Compound; Space group; Theory; V/N [Å³ per atom]
Ba3InN; #221; TM; 34
BaInO6I; P312; B3LYP; 17
Cs2Na3LiP2; #6; DFT (LDA); 28
CsMg2Zn2As3; #47; PET-OMAD-S+D3(BJ) (machine-learned potential); 23